First-principles data

rev-vdW-DF2 gives corrosive sublimate in Pnma ((100) in-plane biaxial strain of +1.5%) a strain energy of 0.845 meV/atom and an average in-plane stress (σxx + σyy)/2 (tensile > 0) of 0.323 GPa.
DFT-PBEsol predicts that RhCu₂Al₄ in Cmmm ((001) in-plane biaxial strain of +1%) (remark: doubtful) has a strain energy of 2.253 meV/atom.
DFT-r2SCAN predicts that CaAs in P6̄2m (+0.5% axial strain in the [0001] direction) has a strain energy of 0.189 meV/atom and a σ_uniaxial (tensile > 0) of 0.482 GPa.
CHGNet 0.3.0 (machine-learned potential) gives Na2InBiI6 in R3 (+1% biaxial strain in the (0001) plane) a strain energy of 0.200 meV/atom and an average in-plane stress (σxx + σyy)/2 (tensile > 0) of 0.076 GPa.
PET-MAD-S 1.6 (machine-learned potential) gives zinc polonide in P6₃mc ((0001) in-plane biaxial strain of +2%) a strain energy of 6.580 meV/atom and an average in-plane stress (σxx + σyy)/2 (tensile > 0) of 1.603 GPa.
DFT-PBEsol gives pyrite-type SiN₂ (uniaxial strain ∥ [001]: +2.4%, transverse dimensions constant) a strain energy of 8.958 meV/atom and a σ_uniaxial (tensile > 0) of 16.00 GPa.
DFT-PBEsol predicts that Ca₄ZnO₅ in I4 ((001) in-plane biaxial strain of +0.5%) has a strain energy of 0.415 meV/atom and an average in-plane stress (σxx + σyy)/2 (tensile > 0) of 1.272 GPa.
DFT-PBEsol predicts that Hf₃ZrPd₄Ge₄ in Pm ((001) in-plane biaxial strain of +1%) has a strain energy of 2.966 meV/atom and an average in-plane stress (σxx + σyy)/2 (tensile > 0) of 2.835 GPa.
SevenNet-0 (machine-learned potential) predicts that Sn₅Pb₃Si₂ in Imm2 ((010) in-plane biaxial strain of -3%) (remark: doubtful: it relaxed to a cell whose proportions differ from the given one's by over 8%) has a strain energy of 8.233 meV/atom and an average in-plane stress (σxx + σyy)/2 (tensile > 0) of -1.208 GPa.
DFT-PBEsol predicts that caesium uranyl chloride in C2/m (+4.5% biaxial (010) strain at constant perpendicular cell length) has a strain energy of 9.794 meV/atom and an average in-plane stress (σxx + σyy)/2 (tensile > 0) of 1.019 GPa.
DFT-PBEsol predicts that Mg4ZnSeTe4 in Cm (+2.25% biaxial strain in the (001) plane, other dimensions held) has a strain energy of 8.281 meV/atom and an average in-plane stress (σxx + σyy)/2 (tensile > 0) of 1.865 GPa.
DFT-PBEsol predicts that SbGa3Se4Te2 in Cm (+0.8% uniaxial strain along [100]) has a strain energy of 0.226 meV/atom and a σ_uniaxial (tensile > 0) of 0.365 GPa.
rev-vdW-DF2 predicts that SrGe₂I₆ in C2/m ((001) in-plane biaxial strain of -1%) has a strain energy of 0.652 meV/atom and an average in-plane stress (σxx + σyy)/2 (tensile > 0) of -0.256 GPa.
MACE-MPA-0 (machine-learned potential) predicts that Mg₄Sc₅Ni in P4/mmm (-1% axial strain in the [001] direction) has a strain energy of 0.134 meV/atom and a σ_uniaxial (tensile > 0) of -0.186 GPa.
r²SCAN+rVV10 gives FrAgSnCl₂F₄ in C2 (+1.6% biaxial (001) strain at constant perpendicular cell length) a strain energy of 1.994 meV/atom and an average in-plane stress (σxx + σyy)/2 (tensile > 0) of 0.769 GPa.
SevenNet-l3i5 (machine-learned potential) gives Na₄GaCl₅ in C2/m ((001) in-plane biaxial strain of -2%) a strain energy of 2.749 meV/atom and an average in-plane stress (σxx + σyy)/2 (tensile > 0) of -0.922 GPa.